First-principles data

PBE+D3(BJ) run on In2TeS in Cm finished: largest normal-mode wavenumber at the simulation cell's Brillouin-zone center = 247.6 cm⁻¹
PET-MAD-S 1.6+D3(BJ) (machine-learned potential) run on (001) HZO surface in P21, film 5.2 angstroms in thickness finished: surface energy σ = 3.0 J/m^2
r2SCAN+D3(BJ) run on Bi2Sb4Se6Te3 in C2/m finished: electron band mass = 0.13 mₑ
rev-vdW-DF2 run on GeBi2Sb2Te7 in P-3m1, neutral Te-on-Bi antisite, 36-atom cell, from the pure elements (remark: doubtful) finished: defect formation enthalpy ΔH_f = 1.2 eV